## ordered K$_{0.25}$Li$_{0.75}$MnF$_3$ in Im$\bar{3}$
r²SCAN+U results
splitting between the top valence band and the next same-spin band: 0.00 eV

## BaF$_8$Sn$_2$Zn in P$\bar{1}$
r²SCAN+rVV10 results
hole effective mass at 7° from the c axis: 0.87 mₑ
m$_h$* (9° from a*): 3.9 mₑ
effective mass of holes at 6° to the ac-plane normal: 23 mₑ

## CaLu$_2$ in Fd$\bar{3}$m
DFT-r2SCAN results
theoretical VBM–CBM gap: 0.0 eV

## PdPtP in Pnma
DFT-r2SCAN results
average atomic basin volume of palladium from Bader analysis: 15.2 Å³
average atomic basin volume of platinum from Bader analysis: 17.5 Å³
average atomic basin volume of phosphorus from Bader analysis: 12.6 Å³

## AlInMgTe$_4$ in I$\bar{4}$
r²SCAN+rVV10 results
K/μ: 1.85
longitudinal speed of sound: 3.28 km s⁻¹
transverse sound velocity: 1.84 km s⁻¹
average elastic wave velocity v$_m$: 2.04 km s⁻¹
Debye temperature θ$_D$: 189 K
theoretical minimum κ$_L$: 0.37 W m⁻¹ K⁻¹

## Ca$_2$S$_3$Sn in Immm
r²SCAN + SOC results
spin splitting of the valence band: 0.00 meV
valence-band spin-splitting constant: 0.00 eV Å
conduction-electron spin splitting: 0.00 meV
spin-splitting strength α in the conduction band: 0.00 eV Å

## Cd$_2$LiRh in Fm$\bar{3}$m
DFT-r2SCAN results
E$_{form}$: -0.3 eV/atom

## C$_3$P$_3$W$_2$Zr$_4$ in C2/c
DFT-r2SCAN results
average atomic basin volume of zirconium from Bader analysis: 12.1 Å³
average atomic basin volume of tungsten from Bader analysis: 13.8 Å³
average atomic basin volume of carbon from Bader analysis: 12.7 Å³
average atomic basin volume of phosphorus from Bader analysis: 19.9 Å³

## MgMnV4O12 in P1
r²SCAN+U results
E$_{form}$: -2.4 eV/atom

## AsBaNi$_2$P in I4mm
DFT-r2SCAN results
ρ × λ (worst axis): 28.1 ×10⁻¹⁶ Ω m²

## Y6InAl in P4/mmm
DFT-r2SCAN results
average volume per atom: 28 Å³ per atom

## Cs$_3$PaPb$_2$Te$_6$ in C2/m
r²SCAN + SOC results
spin splitting of the valence band: 0.00 meV
valence-band spin-splitting constant: 0.00 eV Å
conduction-electron spin splitting: 0.00 meV
spin-splitting strength α in the conduction band: 0.00 eV Å

## InPd$_5$Zn$_2$ in Pbam
DFT-r2SCAN results
ε$_1$ at 633 nm: -13
imaginary part of the dielectric function at 633 nm: 19

## Cu$_3$GaZn$_4$ in Pmma
DFT-r2SCAN results
interband part of Im ε(ω) at a photon energy of 0.5 eV: 96
interband part of Im ε(ω) at a photon energy of 0.75 eV: 50
interband part of Im ε(ω) at a photon energy of 1 eV: 27
interband part of Im ε(ω) at a photon energy of 1.25 eV: 20
interband part of Im ε(ω) at a photon energy of 1.5 eV: 21
interband part of Im ε(ω) at a photon energy of 2 eV: 29

## La2Pd4AlGe3 in P-4m2
DFT-r2SCAN results
L* value: 76
CIELAB red-green coordinate a*: -1
b*: 9
chroma in the CIE L*a*b* colour space: 9

## Nb$_2$O$_8$Sr$_3$ in R$\bar{3}$m
r²SCAN + SOC results
spin splitting of the valence band: 0.00 meV
valence-band spin-splitting constant: 0.00 eV Å
conduction-electron spin splitting: 0.00 meV
spin-splitting strength α in the conduction band: 0.00 eV Å

## K$_2$S$_4$SnTh in P2/m
DFT-HSE06 results
theoretical lowest direct bandgap: 2.18 eV
theoretical E$_g$^SOC: 1.91 eV
theoretical spin-orbit-corrected direct band-gap energy: 2.18 eV

## ordered Ta$_{0.25}$Nb$_{0.75}$C in Cmmm
DFT-r2SCAN results
spectral width of the hyperbolic regime: 0.00 eV
mean imaginary dielectric constant ε₂ due to interband transitions at wavelengths of 800 to 2500 nm: 17

## AgBa$_2$BiO$_6$ in C2/m
DFT-r2SCAN results
EFG tensor eigenvalue V$_{zz}$ for Ag: -6.07 ×10²¹ V/m²
EFG asymmetry parameter η at the Ag site: 0.15
EFG tensor eigenvalue V$_{zz}$ for Ba: 4.59 ×10²¹ V/m²
EFG asymmetry parameter η at the Ba site: 0.65
unsigned quadrupole coupling constant (QCC) of Ba: 26.2 MHz
position of the highest-frequency peak in the barium NQR spectrum: 14.0 MHz

## C$_9$H$_5$CrFO$_3$ in P2$_1$/c
r²SCAN+rVV10 results
average atomic basin volume of chromium from Bader analysis: 9.0 Å³
average atomic basin volume of hydrogen from Bader analysis: 5.8 Å³
average atomic basin volume of carbon from Bader analysis: 10.2 Å³
average atomic basin volume of oxygen from Bader analysis: 19.2 Å³
average atomic basin volume of fluorine from Bader analysis: 16.0 Å³

## CaHf$_2$N$_3$ in P6$_3$/mmc
DFT-r2SCAN results
average Bader charge of Ca: 1.39 e
average Bader charge of Hf: 2.21 e
average Bader charge of N: -1.94 e

## InSb$_4$Te$_7$ in P$\bar{3}$m1
r²SCAN+rVV10 results
bulk modulus B: 34 GPa

## As$_4$Ru$_6$Y in P$\bar{6}$m2
DFT-r2SCAN results
interband part of Im ε(ω) at a photon energy of 0.5 eV: 40
interband part of Im ε(ω) at a photon energy of 0.75 eV: 40
interband part of Im ε(ω) at a photon energy of 1 eV: 37
interband part of Im ε(ω) at a photon energy of 1.25 eV: 30
interband part of Im ε(ω) at a photon energy of 1.5 eV: 26
interband part of Im ε(ω) at a photon energy of 2 eV: 21

## Cu$_4$K$_2$La$_4$S$_9$ in C2/m
DFT-r2SCAN results
average atomic basin volume of potassium from Bader analysis: 20.9 Å³
average atomic basin volume of lanthanum from Bader analysis: 21.0 Å³
average atomic basin volume of copper from Bader analysis: 15.7 Å³
average atomic basin volume of sulfur from Bader analysis: 29.7 Å³